Simulation summary

| formula | symmetry | case | theory | result |
|---|---|---|---|---|
| Fe3As | P6_3/mmc | - | r2SCAN meta-GGA | maximum local moment m_max 2.78 μB; volume magnetization μ_0M 1.88 T; abs((N_↑ − N_↓)/(N_↑ + N_↓)) at E_F 36 %; magnetic energy difference ΔE = E_other − E_FM (lowest-energy other order) 58 meV per magnetic atom |
| CaLi4As2 | P6_3/mmc | - | HSE06 hybrid DFT | calculated band gap E_g 1.3 eV |
| dibarium ferrite | R-3m | - | r2SCAN meta-GGA | density 5.22 g cm⁻³; crystal binding energy relative to isolated atoms 5.34 eV atom⁻¹ |
| CrCa2SbO6 | R3 | - | r2SCAN+U | formation energy per atom -2.6 eV atom⁻¹ |
| VNbCs2Br6 | P-3m1 | - | HSE06 hybrid DFT | calculated direct gap E_g^dir 2.83 eV |
| Mn2Mg3LiTe6 | P1 | - | r2SCAN meta-GGA | density 4.08 g cm⁻³; signed distance to the hull of all other phases (positive above) 63 meV/atom; crystal binding energy relative to isolated atoms 3.05 eV atom⁻¹; Fermi-level density of states 0.32 per eV per atom |
| Bi2TmO4Cl | P4/mmm | - | r2SCAN+rVV10 | density 8.82 g cm⁻³; signed distance to the hull of all other phases (positive above) -73 meV/atom |
| tungsten(IV) oxide | P4_2/mnm | - | a test of r2SCAN+U's magnetic order (no splitting calculated) | mean altermagnetic spin-splitting energy calculated with the HSE06 hybrid functional 0.000 eV |
| Ir8Os3Lu5B2 | Amm2 | - | r2SCAN meta-GGA | calculated band gap E_g 0.0 eV |
| RbKMn2N2 | P4mm | - | r2SCAN meta-GGA | magnetization M 0.0 μB per atom |
| manganic oxide | Pbcn | transition: Néel | r2SCAN+U fit to orders, mean field | mean-field Néel temperature T_N from energy mapping 158 K |
| VAg4O4Cl | P4/nmm | - | r2SCAN meta-GGA | formation energy per atom -1.0 eV atom⁻¹ |
| Sr5CuF12 | Amm2 | - | r2SCAN meta-GGA | magnetization M 0.0 μB per atom |
| Nd3C18Se2F5 | P1 | - | r2SCAN+rVV10 | density 4.28 g cm⁻³; signed distance to the hull of all other phases (positive above) 71 meV/atom |
| CaBeC2O6 | P-4 | - | r2SCAN meta-GGA | bulk modulus K 36 GPa |
| CsTlHfO3 | I4mm | - | HSE06 hybrid DFT | magnetization M 0.0 μB per atom |